First-principles data

## amorphous GeSe2, reaction Ge-Se + HCl → Ge-Cl + H-Se of one molecule with one Ge-Se bond, at one 2.4 Å bond picked for a low product, with the attacked Ge bonded to 4 Se, and the leaving Se to 2 Ge at an angle of 79° to the bond
rev-vdW-DF2 on r2SCAN+rVV10 geometries results
remark: not checked against measurements; a learned potential made the glass
ΔE(free molecule + empty glass → pre-reaction complex): -0.44 eV